Simulation summary

Crystal	Space group	Theory	Static k value
ZnHfN2	I-42d	r2SCAN meta-GGA	11
monoclinic BGaP₂	Cm	DFT (PBEsol)	12